Simulation summary

Calculations on a Xe atom (bonded to 2 F) of intact adsorbed XeF2 on hydroxyl-covered monoclinic ZrO2(-111) with a bridging OH density of 4.5 × 10¹⁴ cm⁻² (coverage 0.75 per nm²) with r²SCAN+rVV10 (remark: at best metastable, as a reacted form is lower) yield a shortest bond length Xe-F of 1.97 Å, a longest bond length Xe-F of 2.07 Å and a height above the adsorbate-free surface's top heavy atom of 1.7 Å.